At the r2SCAN level, La2Rh3Ge (R-3m) shows a resistivity from phonons at 300 K (in the basal plane) of 35.76 μΩ cm, a resistivity from phonons at 300 K (along c) of 21.18 μΩ cm, an electron-phonon coupling constant λ of 0.491 and an electrons' mean free path at 300 K of 5.184 nm. At the TASK level, Cd₃BeSTe₃ (P3m1) shows a hole mass (harmonic mean over directions) of 0.365 m_e. At the PBEsol level, TiGeSi (C2/m) (on the lattice of MoGeSi) shows a density of states within about 0.2 eV of the Fermi level of 0.836 states/eV per atom and a resistivity times mean free path, ρλ (mean over directions) of 7.839 10⁻¹⁶ Ω m². At the GAM level, VGa intermetallic (Cmcm) (+1.5% biaxial strain in the (001) plane) shows a calculated band gap of 0.0 eV. As measured, unstrained VGa (phase not stated) has a band gap of 0 eV (a metal, no gap). According to MACE-MPA-0 (machine-learned potential), Ni₃Si (nickel silicide) (Fm-3m) has a lowest optical phonon at the zone centre (negative if imaginary) of 199.6 cm⁻¹. According to PBEsol, InK₄I₃Br₂ (C2/m) (+1% uniaxial strain along [010]) has an energy relative to the unstrained cell of 0.396 meV/atom and a uniaxial stress, positive in tension of 0.314 GPa. According to PBEsol, Au₂Ni₃Sn₂ intermetallic (R-3m) has an elastic constant C33 of 217.9 GPa, an elastic constant C44 of 29.07 GPa, a Poisson's ratio (Hill average) of 0.383, a longitudinal speed of sound in a polycrystal of 4.024 km/s, a transverse speed of sound in a polycrystal of 1.750 km/s and an elastic Debye temperature of 236.4 K. At the r2SCAN level, InScCu2O2Te2 (P4mm) (remark: without LO-TO splitting) shows a highest zone-center phonon of 498 cm⁻¹.